Simulation summary

We ran LAK with a full core hole on r2SCAN geometries on the O atom (of those within 4 Å) whose 1s level changes most at an O vacancy (charge 0) in amorphous indium zinc oxide with an atomic In:Zn ratio of 1:3 (remark: such values missed their lab check; a learned potential made the glass; most sites may ionize in a larger cell; some sites aren't minima in HSE06; some sites include a lasting rearrangement of the glass) and found that its onset of the O K-edge absorption (where the cross-section reaches 0.25 Mb, with 1 eV broadening, calibrated to ZnO's measured peak, mean over the 3 sites where it's bonded to 4 Zn) is 531.95 eV, its centroid of the O K-edge absorption (over 528 to 548 eV, with 1 eV broadening, calibrated to ZnO's measured peak, mean over 16 sites) is 538.39 eV, its centroid of the O K-edge absorption (over 528 to 548 eV, with 1 eV broadening, calibrated to ZnO's measured peak, lowest of 16 sites) is 537.86 eV, its centroid of the O K-edge absorption (over 528 to 548 eV, with 1 eV broadening, calibrated to ZnO's measured peak, highest of 16 sites) is 538.88 eV, its scatter (1σ) of the centroid of the O K-edge absorption (over 16 sites) is 0.30 eV and its centroid of the O K-edge absorption (over 528 to 548 eV, with 1 eV broadening, calibrated to ZnO's measured peak, mean over the 3 sites where it's bonded to 3 In and 1 Zn) is 538.15 eV.
We ran HSE06-D3(BJ)//r2SCAN+rVV10 with a ωB97M-V cluster correction on the reaction SiH3CH3(g) + H* → SiH2CH3* + H2(g) (exchange with a surface group; the two bonds swap partners) at a surface Si atom on hydrogen-covered Si(001) with a (2×1) reconstruction (2.36 nm² cell) (remark: not checked against measurements) and found that its activation barrier (from the adsorbed state) is 2.74 eV, its transition-state energy (relative to the separated reactants) is 2.43 eV, its reverse barrier (from the adsorbed products) is 2.64 eV and its overall barrier (largest rise from any state to a later one, desorption included) is 2.74 eV.
We ran DD-r2SCAN on Pt replacing In in bixbyite indium sesquioxide (space group Ia-3) (in its lowest form at each charge) (remark: not checked against measurements) and found that its relaxation volume (charge +1, Fermi level at the valence band top) is -5.4 Å³, its relaxation volume (charge +1, Fermi level at the conduction band bottom) is 0.3 Å³, its slope of the formation energy with tensile biaxial strain in the (001) plane (charge +1, Fermi level at the valence band top) is 63 meV/%, its slope of the formation energy with tensile strain under uniaxial stress along [110] (charge +1, Fermi level at the valence band top, minimum over orientations) is 21 meV/% and its slope of the formation energy with tensile strain under uniaxial stress along [110] (charge +1, Fermi level at the valence band top, maximum over orientations) is 22 meV/%.
We ran transition-state theory on rev-vdW-DF2//r2SCAN+rVV10 on the reaction RuO2(OH)(μ-O)* + H2 → RuHO2(μ-O)* + H2O on methylated amorphous SiO2 (a model of SiOCH), with 2.8 Si-CH3 and 1.4 OH per nm², carrying the product of C-H* + RuO4 → C-(RuO4·H)* (1.45 nm² cell, gas at 10 Pa) (remark: not checked against measurements; one patch of a glass that a learned potential made; the slab may have a lower form; with estimated vibrations) and found that its log10 of the rate constant of the reaction from the adsorbed state in s⁻¹ (250 °C) is -1.9.